DFT results

1. rhombohedral Cd₂InNbF₆ in R3, rhombohedral: the learned potential PET-MAD, at its own relaxed structure and not DFT's equilibrium volume predicted by a machine-learned interatomic potential 17.93 Å3/atom, MLIP formation energy (MLIP-relaxed structures) -2.336 eV per atom, formation energy with respect to competing phases, with relaxations and energies from the same ML interatomic potential 59 meV per atom
2. tetragonal LiAcBi₂Te in P4/nmm, tetragonal: the learned potential PET-MAD, at its own relaxed structure and not DFT's equilibrium volume predicted by a machine-learned interatomic potential 31.14 Å3/atom, MLIP formation energy (MLIP-relaxed structures) -0.983 eV per atom, formation energy with respect to competing phases, with relaxations and energies from the same ML interatomic potential 36 meV per atom
3. BaAuSbF in P4/nmm: the learned potential PET-MAD, at its own relaxed structure and not DFT's equilibrium volume predicted by a machine-learned interatomic potential 23.89 Å3/atom, MLIP formation energy (MLIP-relaxed structures) -1.925 eV per atom, formation energy with respect to competing phases, with relaxations and energies from the same ML interatomic potential 79 meV per atom
4. trigonal CdAl₂Se₃Br₂ in P-3m1, trigonal: the learned potential PET-MAD, at its own relaxed structure and not DFT's equilibrium volume predicted by a machine-learned interatomic potential 27.35 Å3/atom, MLIP formation energy (MLIP-relaxed structures) -1.013 eV per atom, formation energy with respect to competing phases, with relaxations and energies from the same ML interatomic potential 50 meV per atom
5. Cs2Tc3Ge3 in P-6m2: the learned potential PET-MAD, at its own relaxed structure and not DFT's equilibrium volume predicted by a machine-learned interatomic potential 27.71 Å3/atom, MLIP formation energy (MLIP-relaxed structures) -0.169 eV per atom, formation energy with respect to competing phases, with relaxations and energies from the same ML interatomic potential 46 meV per atom
6. hexagonal beryllium in P6₃/mmc, hexagonal: the learned potential PET-MAD, at its own relaxed structure and not DFT's equilibrium volume predicted by a machine-learned interatomic potential 8.12 Å3/atom, MLIP formation energy (MLIP-relaxed structures) 0.089 eV per atom, formation energy with respect to competing phases, with relaxations and energies from the same ML interatomic potential 89 meV per atom
7. tetragonal SrAg₂P₄ in I4/mmm, tetragonal: the learned potential PET-MAD, at its own relaxed structure and not DFT's equilibrium volume predicted by a machine-learned interatomic potential 22.04 Å3/atom, MLIP formation energy (MLIP-relaxed structures) -0.322 eV per atom, formation energy with respect to competing phases, with relaxations and energies from the same ML interatomic potential 139 meV per atom
8. rhombohedral GdReMnH₇ in R3m, rhombohedral: the learned potential PET-OMATPES, at its own relaxed structure and not DFT's equilibrium volume predicted by a machine-learned interatomic potential 9.30 Å3/atom, MLIP formation energy (MLIP-relaxed structures) -0.282 eV per atom, formation energy with respect to competing phases, with relaxations and energies from the same ML interatomic potential 27 meV per atom
9. cubic Be₃B in Pm-3n, cubic: the learned potential PET-MAD, at its own relaxed structure and not DFT's equilibrium volume predicted by a machine-learned interatomic potential 6.89 Å3/atom, MLIP formation energy (MLIP-relaxed structures) 0.149 eV per atom, formation energy with respect to competing phases, with relaxations and energies from the same ML interatomic potential 179 meV per atom
10. tetragonal KMgBiTe in P4/nmm, tetragonal: the learned potential PET-MAD, at its own relaxed structure and not DFT's equilibrium volume predicted by a machine-learned interatomic potential 34.73 Å3/atom, MLIP formation energy (MLIP-relaxed structures) -0.678 eV per atom, formation energy with respect to competing phases, with relaxations and energies from the same ML interatomic potential 204 meV per atom
11. cubic ReAl₃ in Pm-3n, cubic: the learned potential PET-MAD, at its own relaxed structure and not DFT's equilibrium volume predicted by a machine-learned interatomic potential 14.82 Å3/atom, MLIP formation energy (MLIP-relaxed structures) -0.173 eV per atom, formation energy with respect to competing phases, with relaxations and energies from the same ML interatomic potential 205 meV per atom
12. hexagonal MgPt₃Al₂ in P6/mmm, hexagonal: the learned potential PET-MAD, at its own relaxed structure and not DFT's equilibrium volume predicted by a machine-learned interatomic potential 17.66 Å3/atom, MLIP formation energy (MLIP-relaxed structures) -0.958 eV per atom, formation energy with respect to competing phases, with relaxations and energies from the same ML interatomic potential 103 meV per atom